Simulation summary

Compound	Space group	System	Method	Result
IrCuAl4	I422	-	DFT (PBE)	lattice parameter a 6.076 Å; unit cell dimension c 5.009 Å
beryllium tin arsenide BeSnAs2	R3m	Sb_{Sn}, 1/7 substitution	DFT (PBE)	lattice parameter a 4.006 Å; unit cell dimension c 19.90 Å; average distance from the dopant site to its 4 nearest neighbors 2.681 Å; lattice volume change on a per-atom basis 0.485 %
gallium aluminum nitride Ga2AlN3	Cm	Mg_{Al} (site 2 of 2), dopant: Mg, 25%	DFT (PBEsol)	lattice parameter a 11.66 Å; unit cell dimension b 3.176 Å; unit cell dimension c 7.553 Å; average distance from the dopant site to its 4 nearest neighbors 2.041 Å; lattice volume change on a per-atom basis 1.777 %
Sc2InN3	I4/mmm	O substituting for N (next to 4 In and 2 Sc), 1 in 15	DFT (PBE)	lattice parameter a 3.250 Å; unit cell dimension c 13.72 Å; average distance from the dopant site to its 6 nearest neighbors 2.355 Å; lattice volume change on a per-atom basis 0.024 %